Simulation summary

Formula & Symmetry & System & Functional & Result & experiment \\
\hline
In2WO5 & P21 & - & r²SCAN & density ρ 7.89 g cm⁻³; cohesive energy (E_coh) 5.28 eV/atom & - \\
YNi2F7 & P212121 & - & r2SCAN+U & calculated bandgap 5.08 eV & - \\
BaGeAs2 & I-42d & - & r²SCAN & net magnetization 0.00 μB/atom & - \\
Li2Mg3VMo6N12 & P-31m & - & r²SCAN & E_form -1.00 eV/atom & - \\
Gd3O4 & C2/m & - & r2SCAN+rVV10 & net magnetization 0.00 μB/atom & - \\
ordered K0.75Na0.25AgNO3F & Pm & (010) face & r²SCAN & surface energy σ 0.20 J/m2 & - \\
ZrPt & Cmcm & - & r²SCAN & E_form -1.21 eV/atom & formation enthalpy -190 kJ/mol \\
HfMnGe & Pnma & - & r²SCAN & calculated bandgap 0.00 eV & - \\
S6O18 & R-3 & - & r2SCAN+D4 & density ρ 2.36 g cm⁻³; formation energy with respect to competing phases 17 meV atom⁻¹ & S6O18 (γ, Pna21): density 2.29 g/cm³ \\
calcium zirconium selenide & P21/m & - & r²SCAN & net magnetization 0.00 μB/atom & - \\
Cu2WO6 & P1 & - & r²SCAN & E_form -1.26 eV/atom & - \\
Fe3AlO6 & Pna21 & - & r2SCAN+U & net magnetization 0.00 μB/atom & - \\
AlSi3C3N & P3m1 & - & AFQMC on cohesion (with the RPA's size correction) & AFQMC cohesive energy 6.30 eV/atom; correlation fraction of the cohesive energy (E_coh^corr/E_coh) 32 % & - \\
Sr2Cu2O5 & Pbam & - & r²SCAN & volume per atom 12.3 Å³/atom & - \\
SnTeO4 & Pna21 & - & r2SCAN+rVV10 & volume per atom 12.6 Å³/atom & - \\
Fe2OCl4 & C2/m & - & r2SCAN+U+rVV10 & site magnetic moment (max.) 3.58 μB; magnetization 0.00 T; min(E_non-FM) − E_FM -195 meV per magnetic atom & - \\